an adlayer of MoCp on Mo/N-terminated β-Mo2N(001), 1.62 nm² cell by rev-vdW-DF2 (remark: not checked against measurements) → average formation energy per adsorbed species at 0.6 per square nanometre, referred to solid molybdenum and the gases CH4 and H2 5.11 eV, average formation energy per adsorbed species at 1.9 per square nanometre, referred to solid molybdenum and the gases CH4 and H2 4.74 eV, average formation energy per adsorbed species at 3.1 per square nanometre, referred to solid molybdenum and the gases CH4 and H2 4.80 eV, average formation energy per adsorbed species at 3.7 per square nanometre, referred to solid molybdenum and the gases CH4 and H2 4.88 eV, average formation energy per adsorbed species at 4.3 per square nanometre, referred to solid molybdenum and the gases CH4 and H2 5.15 eV, average formation energy per adsorbed species at 4.9 per square nanometre, referred to solid molybdenum and the gases CH4 and H2 5.50 eV
adsorbed layer of B atoms on Cu(111), in-plane cell area 0.9 nm² by optB88-vdW//rev-vdW-DF2 → average formation energy per adsorbate with respect to BH3 and H2 gases, 1.1 adsorbates/nm² 1.01 eV, average formation energy per adsorbate with respect to BH3 and H2 gases, 23.3 adsorbates/nm² -0.64 eV
SiCl adsorbed on Si-terminated tetragonal WSi2(112), in-plane cell area 1.24 nm² by rev-vdW-DF2 (remark: not checked against measurements; the surface itself rearranges; at best metastable in rev-vdW-DF2) → average formation energy per adsorbate at a coverage of 9.6 nm⁻², relative to gas-phase SiH4, HCl and H2 -1.11 eV
adlayer of CHC on the Al-terminated (110) surface of Al3Ta, in-plane cell area 1.4 nm² by optB88-vdW//rev-vdW-DF2 (remark: not checked against measurements; the surface itself rearranges; a forced packing, past saturation) → average formation energy per adsorbate with respect to CH4 and H2 gases, 12.9 adsorbates/nm² 4.03 eV
adsorbed layer of titanium atoms on the Si termination of TiSi(210) (lattice constants a > c > b), in-plane cell area 0.97 nm² by r²SCAN+rVV10//rev-vdW-DF2 (remark: not checked against measurements; lies above a mixture of thinner and denser layers in rev-vdW-DF2) → average formation energy per adsorbed species at 4.1 per square nanometre, referred to solid titanium 0.68 eV
an adlayer of NH2 on Si-terminated tetragonal MoSi2(112), 1.24 nm² cell by optB88-vdW//rev-vdW-DF2 (remark: not checked against measurements; the surface itself rearranges; may be far too high, as forms that rebuild the surface were set aside) → average formation energy per adsorbate with respect to NH3 and H2 gases, 16.1 adsorbates/nm² -0.24 eV
CH3C overlayer on RhAl(110) with both Al and Rh exposed, in-plane cell area 1.01 nm² by r²SCAN+rVV10//rev-vdW-DF2 (remark: not checked against measurements) → average formation energy per adsorbate with respect to CH4 and H2 gases, 7.9 adsorbates/nm² 2.76 eV, average formation energy per adsorbate with respect to CH4 and H2 gases, 8.9 adsorbates/nm² 2.88 eV, average formation energy per adsorbate with respect to CH4 and H2 gases, 9.9 adsorbates/nm² 2.96 eV
adsorbed layer of Al atoms on Mo(321), in-plane cell area 1.11 nm² by rev-vdW-DF2 (remark: not checked against measurements; lies above a mixture of thinner and denser layers in rev-vdW-DF2) → average formation energy per adsorbed species at 3.6 per square nanometre, referred to solid aluminum -1.39 eV, average formation energy per adsorbed species at 7.2 per square nanometre, referred to solid aluminum -1.28 eV, average formation energy per adsorbed species at 9.0 per square nanometre, referred to solid aluminum -1.20 eV, average formation energy per adsorbed species at 11.7 per square nanometre, referred to solid aluminum -1.05 eV, average formation energy per adsorbed species at 12.6 per square nanometre, referred to solid aluminum -0.99 eV, average formation energy per adsorbed species at 14.4 per square nanometre, referred to solid aluminum -0.88 eV
an adlayer of CoCp on Co/Si-terminated CoSi2(110), 1.21 nm² cell by rev-vdW-DF2 (remark: not checked against measurements; lies above a mixture of thinner and denser layers in rev-vdW-DF2) → average formation energy per adsorbed species at 4.1 per square nanometre, referred to solid cobalt and the gases CH4 and H2 5.31 eV
W(110) slab with a NH adsorbate layer, in-plane cell area 1.14 nm² by rev-vdW-DF2 → average formation energy per adsorbate with respect to NH3 and H2 gases, 12.3 adsorbates/nm² -1.37 eV, average formation energy per adsorbate with respect to NH3 and H2 gases, 14.1 adsorbates/nm² -1.30 eV
acac adlayer on mixed Ni/Si-terminated NiSi(111), 1.16 nm² cell, acac: acetylacetonate by optB88-vdW//rev-vdW-DF2 (remark: not checked against measurements) → average formation energy per adsorbate at a coverage of 1.7 nm⁻², relative to gas-phase CH4, H2O and H2 3.05 eV, average formation energy per adsorbate at a coverage of 2.6 nm⁻², relative to gas-phase CH4, H2O and H2 3.03 eV, average formation energy per adsorbate at a coverage of 4.3 nm⁻², relative to gas-phase CH4, H2O and H2 4.09 eV
acac adlayer on mixed Al/Co-terminated CoAl(110), 0.91 nm² cell, acac: acetylacetonate by r²SCAN+rVV10//rev-vdW-DF2 (remark: not checked against measurements; the slab's lower magnetic state isn't used) → average formation energy per adsorbate at a coverage of 1.1 nm⁻², relative to gas-phase CH4, H2O and H2 3.83 eV
atomic P overlayer on Si-terminated IrSi(011), with axes b < a < c, in-plane cell area 1.57 nm² by optB88-vdW//rev-vdW-DF2 (remark: not checked against measurements; the surface itself rearranges) → average formation energy per adsorbate with respect to PH3 and H2 gases, 16.5 adsorbates/nm² -0.44 eV
adlayer of atomic Si on Si-terminated C49-TiSi2(021) (axes a < c < b), in-plane cell area 1.36 nm² by rev-vdW-DF2 (remark: not checked against measurements) → average formation energy per adsorbate with respect to SiH4 and H2 gases, 0.7 adsorbates/nm² -0.23 eV, average formation energy per adsorbate with respect to SiH4 and H2 gases, 3.7 adsorbates/nm² -0.49 eV, average formation energy per adsorbate with respect to SiH4 and H2 gases, 13.3 adsorbates/nm² -0.22 eV, average formation energy per adsorbate with respect to SiH4 and H2 gases, 15.5 adsorbates/nm² -0.16 eV
atomic H adlayer on Si-terminated Mo3Si(110), in-plane cell area 1.35 nm² by optB88-vdW//rev-vdW-DF2 (remark: not checked against measurements; the surface itself rearranges; at best metastable in rev-vdW-DF2) → mean energy of formation per adsorbate from H2(g) at 23.6 per nm² -0.04 eV
Cp adsorbates on TaSi2(10-12) with Si termination, in-plane cell area 1.53 nm² by optB88-vdW//rev-vdW-DF2 (remark: not checked against measurements) → average formation energy per adsorbate with respect to CH4 and H2 gases, 4.6 adsorbates/nm² 5.63 eV, average formation energy per adsorbate with respect to CH4 and H2 gases, 5.2 adsorbates/nm² 5.81 eV, average formation energy per adsorbate with respect to CH4 and H2 gases, 5.9 adsorbates/nm² 6.04 eV